formula; symmetry; method; a-axis lattice constant [Å]; length of lattice vector b [Å]; lattice constant c [Å]; mass density [g/cm3]; average nearest-neighbor distance ⟨d_NN⟩ [Å]
Al1 Ba3 O6 Sc1; Cmcm; HSE06; 5.651; 21.50; 5.651; 5.609; 2.131